According to r2SCAN, La2Ir4Sb3As in P-4m2 has an Ir–As nearest-neighbor distance of 2.54 Å, an Ir–Sb nearest-neighbor distance of 2.54 Å and a La–Sb nearest-neighbor distance of 3.40 Å.

According to r2SCAN, Al12Pt6Sr in R-3m, no. 166 has a Pt–Al nearest-neighbor distance of 2.51 Å and a Sr–Al nearest-neighbor distance of 3.26 Å.

According to r2SCAN, Ni2Pt8Rh3 in P-1, no. 2 has a Ni–Pt nearest-neighbor distance of 2.65 Å, a Rh–Pt nearest-neighbor distance of 2.66 Å and a closest Pt–Pt contact distance of 2.69 Å.

According to r²SCAN+rVV10, K2Pa2Se6U in C2/m, no. 12 has a Pa–Se nearest-neighbor distance of 2.90 Å, a U–Se nearest-neighbor distance of 2.95 Å and a K–Se nearest-neighbor distance of 3.28 Å.

At the r²SCAN+rVV10 level, Ga2Mg2SSe4 in P-3m1, no. 164 shows a Ga–Se nearest-neighbor distance of 2.30 Å, a Mg–Se nearest-neighbor distance of 2.63 Å and a Mg–S nearest-neighbor distance of 2.67 Å.

At the r2SCAN level, SrAu in Pnma shows a closest Au–Au contact distance of 2.96 Å and a Sr–Au nearest-neighbor distance of 3.26 Å.

At the r²SCAN+U+rVV10 level, Cl6Co2Zn in C2/c, no. 15 shows a Zn–Cl nearest-neighbor distance of 2.26 Å and a Co–Cl nearest-neighbor distance of 2.28 Å.

At the r2SCAN level, Mn5P4 in I4/m, no. 87 shows a Mn–P nearest-neighbor distance of 2.34 Å.

According to r²SCAN+rVV10, matlockite-type strontium fluoroiodide has a Sr–F nearest-neighbor distance of 2.50 Å and a Sr–I nearest-neighbor distance of 3.40 Å.

According to r²SCAN+rVV10, C6H8N4 in Pna21, no. 33 has a H–N nearest-neighbor distance of 1.01 Å, a C–H nearest-neighbor distance of 1.08 Å and a C–N nearest-neighbor distance of 1.30 Å.

At the r2SCAN level, LuCo3 in R-3m shows a closest Co–Co contact distance of 2.37 Å and a Lu–Co nearest-neighbor distance of 2.85 Å.

At the r2SCAN level, SrNi6P2 in Cmmm shows a Ni–P nearest-neighbor distance of 2.17 Å, a closest Ni–Ni contact distance of 2.45 Å and a Sr–P nearest-neighbor distance of 3.17 Å.

According to r²SCAN+U, fenaksite (FeKNaO10Si4) has a Si–O nearest-neighbor distance of 1.58 Å, a Fe–O nearest-neighbor distance of 2.00 Å, a Na–O nearest-neighbor distance of 2.40 Å and a K–O nearest-neighbor distance of 2.73 Å.

At the r2SCAN level, SrPdAl4 in Cmcm shows a Pd–Al nearest-neighbor distance of 2.43 Å, a closest Al–Al contact distance of 2.66 Å and a Sr–Al nearest-neighbor distance of 3.12 Å.

At the r2SCAN level, Ga2LaPdPt2 in P-3m1, no. 164 shows a Pt–Ga nearest-neighbor distance of 2.53 Å, a Pd–Ga nearest-neighbor distance of 2.76 Å and a La–Pt nearest-neighbor distance of 3.20 Å.

According to r2SCAN, SrCu2GeSe4 in Ama2 has a Ge–Se nearest-neighbor distance of 2.38 Å, a Cu–Se nearest-neighbor distance of 2.41 Å and a Sr–Se nearest-neighbor distance of 3.19 Å.

According to r²SCAN+rVV10, Br8Cd2CsY in C2/m, no. 12 has a Cd–Br nearest-neighbor distance of 2.51 Å, an Y–Br nearest-neighbor distance of 2.78 Å and a Cs–Br nearest-neighbor distance of 3.65 Å.

At the r2SCAN level, Ca2Mg2Zn in Cmc21, no. 36 shows a Mg–Zn nearest-neighbor distance of 2.80 Å and a Ca–Zn nearest-neighbor distance of 3.13 Å.

According to r2SCAN, Sc11Ir4Ga9 in Cmmm has a Sc–Ir nearest-neighbor distance of 2.59 Å, an Ir–Ga nearest-neighbor distance of 2.73 Å and a Sc–Ga nearest-neighbor distance of 2.89 Å.

According to r2SCAN, NPThZn in R-3m, no. 166 has a Th–N nearest-neighbor distance of 2.37 Å and a Zn–P nearest-neighbor distance of 2.41 Å.

According to r2SCAN, GdO4Pu in I41/amd, no. 141 has a Pu–O nearest-neighbor distance of 2.27 Å and a Gd–O nearest-neighbor distance of 2.37 Å.

According to r2SCAN, PmZn3P3 in P63/mmc has a Zn–P nearest-neighbor distance of 2.32 Å and a Pm–P nearest-neighbor distance of 2.90 Å.

According to r2SCAN, AlNi3Zr2 in P63/mmc, no. 194 has a Ni–Al nearest-neighbor distance of 2.47 Å and a Zr–Ni nearest-neighbor distance of 2.81 Å.

At the r2SCAN level, MnRh2Sc in P4/mmm, no. 123 shows a Mn–Rh nearest-neighbor distance of 2.68 Å and a Sc–Rh nearest-neighbor distance of 2.74 Å.